Computed values

Task: estimate the HLE16 result for Tl2PtCl4Br2 (space group I4/mmm).
Answer: mean electron mass 1.03 m_e